Compound, Symmetry, System, measured, Method, Calculated E_gap [eV]
Nb2MoAu, Fm-3m, -, -, LDA, 0.00
zinc selenide, R3m, "+2% biaxial strain in the (0001) plane, other dimensions held", unstrained ZnSe (phase not stated): band gap 2.8 eV (77 K), LC-ωPBE, 6.94
NaAg2PoF, P4/mmm, -, -, HSE, 0.00
NbVNi4, Cmmm, -, -, rVV10, 0.00
RbPTe3, Immm, -, -, HSEsol, 0.00
tristrontium aluminate, I4/mmm, +1.6% biaxial strain in the (001) plane, unstrained Sr3Al2O6 (Pa-3): band gap 6.3 eV, B3PW91, 3.94
L21 MnCo2Al, -, "+2.4% biaxial strain in the (111) plane, other dimensions held", -, GGA-PBEsol, 0.00
Pb2CdI6, P-31m, at 1.5 GPa, -, TASK, 3.15
RbTlO2, R3m, -, -, HSE, 2.09
Th2N2Se, P-3m1, -1% uniaxial strain along [1-100], -, GGA-PBEsol, 1.22
Li4OBr2, I4/mmm, "+2.25% uniaxial strain along [110], other dimensions held", -, TASK, 7.26
BaSr2CaTe4, P2/m, +1% biaxial strain in the (100) plane, -, HISS, 2.63
Cu3Au-type Mn3Ge, -, -2% biaxial strain in the (001) plane, "unstrained Mn3Ge (phase not stated): band gap 0 eV (a metal, no gap)", mBEEF, 0.00
Si2CGe, I-42d, "-2.25% biaxial strain in the (001) plane, other dimensions held", -, TASK, 1.05
LaGaSi, P-6m2, -, -, r2SCAN-L, 0.00
CaBi2HfO6, R3, -2.4% biaxial strain in the (0001) plane, -, HSE, 4.30